Simulation summary

Q: What does harmonic transition-state theory on optB88-vdW//rev-vdW-DF2 give for Al(N(CH$_3$)$_2$)F$_2$* decomposition to Al(N(CH$_3$)$_2$)F* + F* over the Al/Ni-terminated (110) surface of NiAl (remark: the same calculation in rev-vdW-DF2 missed its lab check on barriers)?
A: The log10(k$_f$/s⁻¹) at 200 °C is 5.3, the log10(k$_f$/s⁻¹) at 300 °C is 6.8, the log10(k$_f$/s⁻¹) at 400 °C is 7.8, the 300 °C reverse rate constant per site at unit coverages, log10(k/s⁻¹) is 12.4 and the log10 of the reactive sticking coefficient at 300 °C is 0.0.

Q: What does HSE06-D3(BJ)//r²SCAN+rVV10 give for WCl5 adsorbed on a full inhibitor layer of acetic acid (bound by AcOH + NH2* → C2H3O2* + NH3; 4.3 per nm²) on NH$_2$/NH-terminated amorphous Si$_3$N$_4$ (4.3 NH$_2$/nm², 4.3 NH/nm²) (1.16 nm² cell) (remark: not checked against measurements; one patch of a glass that a learned potential made; the slab has a lower form)?
A: The molecular ΔE$_{ads}$ (negative for binding) is -1.04 eV.

Q: What does ωB97M-V/C-PCM//B3LYP-D4 with no outer waters give for the aqueous-phase ligand exchange between [NbOF(OH)$_2$(H$_2$O)$_2$] and HF yielding [NbOF$_2$(OH)(H$_2$O)$_2$] + H$_2$O (remark: not checked against measurements, and ωB97M-V/SMD's mean absolute error on binding constants is 8.1 log units)?
A: The base-10 logarithm of the equilibrium constant at 25 °C is 7.6.

Q: What does HSE give for a Mg$_\text{Si}$ center in 4H-silicon carbide (4H polytype, charge +1, spin 3/2, on the quasi-cubic site of Si, about C3v symmetry, nucleus: Si with 4 C at 1.86 to 1.88 Å, 1.86 Å from the atom with the most spin, mean of 6 alike) (remark: the isotropic part lacks core polarization)?
A: The ²⁹Si principal hyperfine coupling constant (smallest in magnitude) is 8.89 MHz, the ²⁹Si principal hyperfine coupling constant (intermediate in magnitude) is 9.91 MHz and the silicon-29 hyperfine interaction along the principal axis of strongest coupling is 10.2 MHz.

Task: estimate the ωB97M(2)//PBE0-D3(BJ) result for the gas-phase reaction In(OiPr)3 → In(OH)(OiPr)2 + propene (remark: not checked against measurements).
Answer: ΔH$_{rxn}$ at 298 K 65.7 kJ mol⁻¹

Task: estimate the optB88-vdW//rev-vdW-DF2 result for the reaction Nb(CH3)3Cl2(g) + 37/4 SiH2Cl2(g) → NbSi2(s) + 17/4 SiCl4(g) + 3 SiH3CH3(g) + 3 H2(g) + 7/2 HCl(g) (remark: this method missed its lab check, putting depositions too far uphill).
Answer: reaction energy (electronic) -0.52 eV, Δ$_r$G at 200 °C, p$_i$ = 1 bar for every gas -1.74 eV, Δ$_r$G at 300 °C, p$_i$ = 1 bar for every gas -1.96 eV and Δ$_r$G at 400 °C, p$_i$ = 1 bar for every gas -2.19 eV

Q: What does scalar-relativistic LDA give for a pair of neutral I and Hf atoms in vacuum (lowest electronic state found, relative to the separate atoms) (remark: not checked against measurements)?
A: The interaction energy at a separation of 0.4 Å is 8272.7 eV, the interaction energy at a separation of 0.45 Å is 5695.3 eV, the interaction energy at a separation of 0.5 Å is 4049.7 eV, the interaction energy at a separation of 0.6 Å is 2199.5 eV, the interaction energy at a separation of 0.7 Å is 1253.2 eV and the interaction energy at a separation of 0.8 Å is 738.4 eV.

Task: estimate the scalar-relativistic r²SCAN result for an isolated pair of neutral Cd and I atoms (lowest electronic state found).
Answer: E(HOMO) at a distance of 0.35 Å -6.08 eV, E(HOMO) at a distance of 0.4 Å -6.14 eV, E(HOMO) at a distance of 0.45 Å -5.60 eV, E(HOMO) at a distance of 0.5 Å -4.23 eV, E(HOMO) at a distance of 0.6 Å -4.54 eV and E(HOMO) at a distance of 0.7 Å -3.18 eV

Task: estimate the harmonic transition-state theory on optB88-vdW//rev-vdW-DF2 result for the reaction BH2OC(CH3)(CHC(CH3)(O))* → BHOC(CH3)(CHC(CH3)(O))* + H* on Mo(110) (remark: the same calculation in rev-vdW-DF2 missed its lab check on barriers).
Answer: log10(k$_f$/s⁻¹) at 200 °C 11.5, log10(k$_f$/s⁻¹) at 300 °C 11.9, log10(k$_f$/s⁻¹) at 400 °C 12.3, 300 °C reverse rate constant per site at unit coverages, log10(k/s⁻¹) 9.0 and log10 of the reactive sticking coefficient at 300 °C 0.0

Task: estimate the r²SCAN result for a Ga atom (neighbours O at 1.87, 1.88, 1.91 and 2.05 Å; nearest metal Ga at 2.75 Å; 1.94 Å from the defect) at an O vacancy holding one H (charge 0; as H on metal; the missing O was bonded to 3 Ga; nearest metals Ga at 1.8 Å, Ga at 1.9 Å, Ga at 2.1 Å, Ga at 3.1 Å and Ga at 3.3 Å) in amorphous Ga2O3 (remark: not checked against measurements; a learned potential made the glass; this method's Ga and In couplings were 30 to 70% too small in two measured radicals; the isotropic part lacks core polarization; this form is never the stable one in HSE06).
Answer: ⁶⁹Ga isotropic hyperfine coupling constant 872 MHz, ⁶⁹Ga hyperfine tensor eigenvalue closest to zero 839 MHz, intermediate-magnitude principal value of the ⁶⁹Ga hyperfine tensor 842 MHz and principal ⁶⁹Ga HFCC (largest in magnitude) 936 MHz

Task: estimate the r²SCAN-D4//PBE0-D3(BJ) result for the gas-phase reaction Pt(CO)3(PF3) → Pt(CO)3 + PF3 (remark: not checked against measurements).
Answer: DH_298 (bond dissociation enthalpy) 84.5 kJ mol⁻¹

Task: estimate the r²SCAN+rVV10 result for a dangling bond on an N atom bonded to three Ga, near SiO$_2$/polar-GaN interfaces (0.8 Å into the GaN from interface 2, the N face, (000-1), of GaN against SiO2, total charge 0, reaction: N• + H2 → N-H + H) (remark: one path at one site in one model; the reactants have a lower arrangement; not checked against measurements).
Answer: energy barrier from the initial state to the transition state 0.03 eV and reaction energy, ΔE -0.64 eV

Task: estimate the optB88-vdW//rev-vdW-DF2 result for an adlayer of Cp on Hf/N-terminated HfN(100) (1.03 nm² cell) (remark: not checked against measurements).
Answer: E$_f$ per adsorbate at 1.0 nm⁻² (average, referenced to CH$_4$(g) and H$_2$(g)) 3.87 eV and E$_f$ per adsorbate at 1.9 nm⁻² (average, referenced to CH$_4$(g) and H$_2$(g)) 3.82 eV

Task: estimate the r²SCAN result for an O atom (bonded to 1 In and 2 Ga; 2.95 Å from the defect) (the lower in coupling of 2 such) at an O vacancy holding two H (charge 0; as two H on metals; the missing O was bonded to 3 Ga; nearest metals Ga at 2.0 Å, Ga at 2.0 Å, Ga at 2.5 Å, Ga at 3.2 Å and Ga at 3.6 Å) in amorphous In-Ga oxide (In:Ga = 1:5) (remark: such values missed their lab check; a learned potential made the glass; the sign means little, as η is near 1).
Answer: C_Q (e²qQ/h) of ¹⁷O 4.27 MHz and quadrupole asymmetry parameter η 0.95

Task: estimate the r²SCAN result for interstitial N in a stack of amorphous HfO2 between TiN(001) electrodes (2.2 Å from the electrode's outer plane at interface 1, 8.6×10¹³ per cm²) (remark: one site in one model; the defect moves or rebonds away from this site).
Answer: electron transfer to the electrode from the defect (QTAIM/Bader), number of electrons -1.29, closest-neighbor bond length of the N atom, to Hf 2.09 angstrom and Bader charge on N -1.74 e

Task: estimate the r²SCAN+rVV10 result for wurtzite GaN with Sc on 8.33% of the cation sites ((0001) film at 0% biaxial strain, one quasi-random Ga44Sc4N48 cell, single domain) (remark: this method missed its lab check).
Answer: effective d$_{33}$ of a film clamped by its substrate, along the film normal 2.80 pm/V

Q: What does PBEsol ΔSCF on r²SCAN+rVV10 geometries give for an N atom (in C8H25N4Ti, which has no bond to the surface; bonded to 2 C and Ti; one of 3 alike) of reacted Ti(NMe2)4 (turned into C8H25N4Ti (with H from the slab, with no bond to the surface)) on Ru(0001), with a full layer of H in fcc hollows (coverage 0.99 per nm²) (remark: its lab check passed, but had no case like this; other products may be lower; the hole is probably overscreened in this small cell; a charge-transfer final state, so the main line may lie higher)?
A: The N 1s core-level binding energy relative to E$_F$ (calibrated against one experimental peak) is 399.15 eV.

Task: estimate the r²SCAN ΔSCF on r²SCAN+rVV10 geometries result for a surface Al atom (bonded to 6 O; 0.7 Å below the adsorbate-free surface's top heavy atom) beside reacted SiMeCl3 (split into CH3Cl2Si (on Al and O) and Cl (on Al)) on bare α-Al2O3(0001) (coverage 0.73 per nm²) (remark: its lab check passed, but had no case like this; its calibration, in a metal, may not carry over; other products may be lower).
Answer: aluminum 2p3/2 ionisation energy referred to the adsorbate-free surface's vacuum level after calibration against a single measured line 78.83 eV

Task: estimate the r²SCAN + spin-orbit coupling + Boltzmann transport with a constant mean free path result for BaRh2Ge2 (space group I4/mmm) (r2SCAN structure) (remark: not checked against measurements).
Answer: Δρ$_⊥$/ρ$_0$ (orbital, averaged over three axes, Bλ = 100 T·nm) 0.81 %, Δρ$_⊥$/ρ$_0$ (orbital, averaged over three axes, Bλ = 1000 T·nm) 20 %, longitudinal Lorentz-force magnetoresistance Δρ/ρ$_0$ (three-axis mean, B × mean free path = 100 T nm) 0.19 % and longitudinal Lorentz-force magnetoresistance Δρ/ρ$_0$ (three-axis mean, B × mean free path = 1000 T nm) 5.2 %

Q: What does r²SCAN+rVV10//rev-vdW-DF2 give for the reaction Ir(CH2CHCHCH2)Cp(g) → Ir(s) + 25/4 C(s) + 11/4 CH4(g) (remark: this method missed its lab check, putting depositions too far uphill)?
A: The reaction energy (electronic) is -5.40 eV, the Δ$_r$G at 200 °C, p$_i$ = 1 bar for every gas is -6.39 eV, the Δ$_r$G at 300 °C, p$_i$ = 1 bar for every gas is -6.57 eV and the Δ$_r$G at 400 °C, p$_i$ = 1 bar for every gas is -6.75 eV.

Q: What does HSE give for S on O's site in monoclinic HfO2 (space group P21/c) (on the O site with 3 Hf neighbours at a mean 2.08 Å, net spin 0 μB at charge +2 and 1 μB at charge +1) (remark: it has rearranged away from the named sites; one charge is never the lowest (negative U))?
A: The mass-weighted displacement ΔQ between charge states +2 and +1 is 4.21 amu^½ Å and the peak atomic displacement for the +2/+1 charge-state pair is 0.40 angstrom.

Task: estimate the TASK on r²SCAN+rVV10 geometries result for 2H-MoSe$_2$:Re (P63/mmc, 12.5% Mo-site substitution, [Re] = 2.0×10²¹ cm⁻³) (bulk layered crystal, periodic array of neutral dopants, at the undoped r2SCAN+rVV10 lattice, no spin-orbit coupling) (remark: not checked against measurements).
Answer: total magnetization per dopant atom 0.72 μ_B, atom-resolved magnetic moment M(Re) 0.34 μ_B and spin moment on the atoms adjacent to Re -0.02 μ_B

Task: estimate the ωB97M-V//ωB97X-D3(BJ) result for the gas-phase ion-pair formation e⁻ + GeH2(OH) → GeH2⁺ (as loosely held pieces) + OH⁻ + e⁻ (remark: not checked against measurements).
Answer: minimum energy thermochemically required for the reaction at 0 K 10.11 eV

Q: What does HSE06 ΔSCF on r²SCAN+rVV10 geometries give for a Si atom (bonded to 2 Cl, and to 2 Si of the surface) of intact adsorbed SiCl2 on bare (100)-oriented silicon surface with asymmetric dimers in a primitive (2×2) pattern (coverage 0.85 per nm²) (remark: its lab check passed, but had no case like this; at best metastable, as a reacted form is lower)?
A: The silicon 2p3/2 ionisation energy referred to the adsorbate-free surface's vacuum level after calibration against a single measured line is 106.17 eV and the silicon 2p3/2 core-electron binding energy shift (ΔCEBE) from the same level in the substrate is 1.87 eV.

Task: estimate the RPBE//r²SCAN+rVV10 result for the ligand transfer Cl* + Zn(C2H5)2 → C2H5* + ZnCl(C2H5), which hands C2H5 to a top Ni atom (originally bonded to 5 Cl) on NiCl$_2$(10$\bar{1}$4) surface (1.44 nm² cell) (remark: not checked against measurements).
Answer: adsorption energy before reaction (negative if bound) 0.30 eV and energy change of reaction at infinite separation of reactants and products, using the lowest-energy form of the surface found 0.67 eV

Q: What does ωB97M-V//ωB97X-D3(BJ) give for gaseous In(EtCp)Me2 (name: (ethylcyclopentadienyl)dimethylindium)?
A: The In 5p weight in the excess-electron MO of the rearranged anion is 46 %, the In 5s weight in the excess-electron MO of the rearranged anion is 21 %, the C 2p weight in the excess-electron MO of the rearranged anion is 19 %, the H 1s weight in the excess-electron MO of the rearranged anion is 5 %, the share of the molecular orbital holding the rearranged anion's excess electron that falls outside the free atoms' occupied shells is 6 % and the RMS orbital radius r$_{rms}$ of the additional electron in the rearranged negative ion is 2.4 angstrom.

Q: What does r²SCAN + T-matrix and Boltzmann transport give for an O$_\text{P}$ center in zincblende gallium(III) phosphide (space group F$\bar{4}$3m, No. 216) (charge +1, no free-carrier scattering, 1e20 defects/cm³) (remark: this method missed its lab check on dopants that give free carriers; the defect's scattering is probably a little low)?
A: The κ$_L$ (300 K, defect IFC perturbation only) is 33.6 W/(m·K).

Task: estimate the HSE result for HfO$_2$:(Sc,Nb) in the polar Pca2₁ phase, on 6.25% and 6.25% of cation sites respectively (stress-free, one quasi-random Hf28Sc2Nb2O64 cell, single domain, axis 1 the long one and 3 along the polarization as counted from fluorite) (remark: not checked against measurements).
Answer: C11 357 GPa, C22 415 GPa, C33 408 GPa, C23 130 GPa, C13 97 GPa and C12 134 GPa

Q: What does ωB97M-V//ωB97X-D3(BJ) give for the gas-phase dissociation SnF4(thf)⁺ (in loosely held pieces) → SnF3(thf) + F⁺ (thf: tetrahydrofuran) (remark: not checked against measurements)?
A: The energy of dissociation at 0 K is 12.18 eV.

Q: What does DFT-LDA give for α-PbO2-type TiO2 with 2 N for O and 1 O vacancy in 16 formula units (lowest arrangement found, stress-free) (remark: the same calculation in r2SCAN+rVV10 missed its lab check; these methods wrongly put other TiO2 phases below rutile; the α-PbO2-type cell's phonons weren't tested)?
A: The relative energy (rutile = 0) is -11.9 meV per formula unit.

Task: estimate the HSE06 on r²SCAN geometries result for an In atom (bonded to 5 O; 2.75 Å from the defect) at interstitial H (charge +1; as a hydroxyl; nearest metals Zn at 2.4 Å, Ga at 2.5 Å, In at 2.6 Å, In at 2.7 Å and In at 2.7 Å) in In-Ga-Zn oxide (amorphous, 2:1:1 metal atomic ratio) (remark: such values missed their lab check, which had only other elements; a learned potential made the glass).
Answer: ¹¹⁵In NQCC (C_Q) -244 MHz

Task: estimate the harmonic transition-state theory on optB88-vdW//rev-vdW-DF2 result for the reaction Rh(CH$_2$CHCH$_2$)$_3$* + O* → Rh(CH$_2$CHCH$_2$)$_2$* + CH$_2$CH(CH$_2$)O* on the Rh(211) surface (remark: the same calculation in rev-vdW-DF2 missed its lab check on barriers; a much lower path may exist; only an estimate, as no saddle converged).
Answer: lg(k$_f$/s⁻¹) at 200 °C, site-normalised, unit coverages 1.6, lg(k$_f$/s⁻¹) at 300 °C, site-normalised, unit coverages 3.6, lg(k$_f$/s⁻¹) at 400 °C, site-normalised, unit coverages 5.1 and 300 °C reverse rate constant per site at unit coverages, log10(k/s⁻¹) 5.6